Computed values

Ti (space group P6<sub>3</sub>/mmc, no. 194), substitutional Ca solute on the Ti site at the (0001) deformation fault (I2)
functional: r2SCAN
remark: this method probably overstates the magnetism
d<sub>min</sub>(Ca–X) at the site nearest the fault plane, X = any neighboring atom: 3.017 angstrom
d<sub>NN</sub>(Ca) far from the fault: 2.998 angstrom
relaxation volume at a bulk-like site far from the fault plane: 11.3 Å3